SevenNet-0 (machine-learned potential) predicts that Ba$_2$CoZnO$_2$Se$_2$ [P3m1] (on the lattice of Sr2CoZnO2Se2) (remark: without LO-TO splitting) has a highest-frequency Γ mode without LO–TO splitting of 550 cm-1.
PBEsol gives InAlS$_3$ [R3c] (-1.5% uniaxial strain along [0001]) (remark: without LO-TO splitting) a highest-frequency Γ mode without LO–TO splitting of 373 cm-1.
PET-OMAD-S (machine-learned potential) predicts that ZnScAlSe3Te [P1] (remark: without LO-TO splitting) has a highest-frequency Γ mode without LO–TO splitting of 355 cm-1.
PBEsol gives L12 MnNi$_3$ [Pm$\bar{3}$m] (remark: without LO-TO splitting) a highest-frequency Γ mode without LO–TO splitting of 301 cm-1.